Computed values

Within r²SCAN, hexagonal cobalt niobium sulfide CoNb3S6 (space group P6322, No. 182) is found to have a mean atomic volume of 17.5 A^3/atom. monoclinic indium gallium oxide In7GaO12 (space group C2/c, No. 15) was studied in an optimally tuned hybrid (PBE-based), where its short-range HFX fraction α_SR (tuned) equals 22.2 % and its Wannier spread Ω of the orbital used for tuning equals 1.38 Å².